Simulation summary

Al2B6N5P3 (P3m1) | DFT-LDA (remark: doubtful: the gap is so narrow that the bands may be inverted) | mean electron mass 0.67 electron masses